[PBEsol] (1 1 0)-oriented thortveitite-type Mn2As2O7 surface, 5.2 Å film (remark: not the ground state): surface energy per unit area = 0.53 J/m^2
[SCAN+rVV10] (11-20)-oriented CdPb3S2Se2 surface (R-3m), 10.4 Å film (remark: doubtful: it includes the strain energy of another functional's geometry): surface energy per unit area = 0.49 J/m^2